Simulation summary

formula  symmetry  system  functional  formation enthalpy [eV]
AlRu$_{2}$Ti  P4/mmm  neutral Al-on-Ti antisite defect, 32-atom cell, chemical potentials of the pure elements  PBEsol  0.15
AuInMg$_{2}$  P4/mmm  neutral vacancy on the Mg sublattice, 32-atom cell, chemical potentials of the pure elements  PET-OMat-S (machine-learned potential)  1.12